Calculated properties

DFT-HSE06 gives trigonal BiMnInO6 in P-31c an electronic permittivity of 5.57, a refractive index of 2.36, a birefringence of 0.363, a reflectance below the gap of 0.164 and an electronic polarisability of 15.4 Å³ per formula unit.
DFT-HSE06 gives BaVWO6 in C2 an electronic permittivity of 4.07, a refractive index of 2.02, a birefringence of 0.355, a reflectance below the gap of 0.114 and an electronic polarisability of 16.0 Å³ per formula unit.
In the lab, ZnS (phase not stated) shows an electronic permittivity of 5.1 (from n squared) and a refractive index of 2.35 (visible to near-IR). In the lab, ZnS (wurtzite, P63mc) shows a size of the birefringence of 0.004 (single crystal, at 1400 nm). DFT-r2SCAN gives trigonal ZnS in P3m1 an electronic permittivity of 5.42, an ionic permittivity of 3.08, a refractive index of 2.33, a birefringence of 0.004, a reflectance below the gap of 0.159 and an electronic polarisability of 5.57 Å³ per formula unit.
DFT-HSE06 gives AsPO4 in P21/m an electronic permittivity of 3.24, a refractive index of 1.80, a birefringence of 0.248, a reflectance below the gap of 0.082 and an electronic polarisability of 7.71 Å³ per formula unit.